Computed values

Calculations on Ga3Al2P3Sb2 in Cm with SG4 yield a calculated E$_{g}$ of 0.00 eV.

With SOGGA11, we obtain for Sb$_{\mathrm{P}}$ (8-fold site) in La$_{2}$Cu$_{2}$P$_{3}$ in P$\bar{1}$ (1 in 12) (remark: doubtful: it includes the strain energy of another functional's geometry) an energy of substitution of 0.73 eV.

Calculations on Mg4Ag5Zn in P4/mmm with OFR2 yield a calculated E$_{g}$ of 0.00 eV.

Calculations on the (010) surface of Sr2Pt2In in C2/c (5.9 Å film) with GGA-PBEsol yield an average DOS within approximately ±0.2 eV of the Fermi level of 0.540 states/eV per atom.